Calculated properties

## P2O5 (P321)
r2SCAN+rVV10 results
density ρ: 2.72 g/cm3
energy above the convex hull of competing phases: 77 meV per atom
atomization energy per atom: 5.13 eV atom⁻¹
experiment: P4O10 (phase not stated): density 2300 kg/m³ (298 K), cohesive energy 1612.8 kcal/mol, or 4.9956 eV per atom (crystalline, atomization enthalpy at 298 K, thermochemical enthalpies)

## K3Cu3AlF12 (R-3m)
r2SCAN+rVV10 results
max. atomic moment: 0.72 Bohr magnetons
saturation magnetization: 0.00 T
energy advantage of parallel spin alignment over the best alternative arrangement: -50 meV per magnetic atom

## Fr3AuSn4 (Imm2)
r²SCAN results
magnetization M: 0.00 Bohr magnetons per atom

## BaCaFe4O8 (P-31m)
r²SCAN results
formation energy per atom: -2.20 eV atom⁻¹

## Hf6Co8Ir8Si7 (Fm-3m)
r²SCAN results
formation energy per atom: -0.77 eV atom⁻¹

## VCrB2 (Amm2)
r²SCAN results
magnetization M: 0.00 Bohr magnetons per atom

## Li2PtI6 (R-3)
HSE06 results
calculated minimum vertical gap between the valence and conduction bands: 2.03 eV

## ScMnBe4 (P63mc)
r²SCAN results
max. atomic moment: 3.25 Bohr magnetons
saturation magnetization: 0.00 T
absolute value of the spin polarization at EF: 0.0 %
energy advantage of parallel spin alignment over the best alternative arrangement: -55 meV per magnetic atom

## Sc2Zr5O13 (P1)
PBE results
calculated VBM–CBM gap: 3.93 eV

## KTlAg2Se2 (P21/m)
r2SCAN+rVV10 results
shear elastic modulus: 16 GPa
Young's modulus (Y): 43 GPa

## chalcopyrite CuBS2
an optimally tuned hybrid (PBE-based) results
short-range HFX fraction αSR (tuned): 24.6 %
spatial spread of the Wannier orbital on which the hybrid functional is tuned: 3.57 Å²

## Mn2CrSe3 (P63/mcm)
a test of r2SCAN's magnetic order (no splitting calculated) results
HSE06 mean altermagnetic band splitting: 0.000 eV